Calculated properties

TASK gives B_Si–H complex near the SiO₂/Si(001) interface (model 2) (2.8 Å from interface 1 on the Si side) (remark: one site in one model; the same calculation in HSE06 missed its lab check) an energy of the 0/-1 charge transition level above the valence-band maximum of silicon of 0.85 eV.
HSE gives interstitial O near the interface of HfO2/SiO2 on Si(110) (0.7 Å into the amorphous SiO2 from interface 1, the upper (110) face of Si against SiO2, bonded to 2 Si at charge 0, bonded to 2 Si at charge -2) (remark: one site in one model; one charge is only metastable; its rebonding leaves an atom further out short of a bond; the defect moves or rebonds away from this site; its depth differs with its charge; this method missed its lab check) an energy of the 0/-2 charge transition level above the valence-band maximum of silicon of 2.57 eV, a (0/-2) charge transition level below the CBM of Si of -1.44 eV, a thermodynamic charge-state transition energy (0/-2) measured from the valence band top of amorphous SiO₂ of 6.13 eV, a (0/-2) charge transition level below the CBM of amorphous SiO₂ of 1.34 eV, a thermodynamic charge-state transition energy (0/-2) measured from the valence band top of amorphous HfO₂ of 5.42 eV and a (0/-2) charge transition level below the CBM of amorphous HfO₂ of 0.13 eV.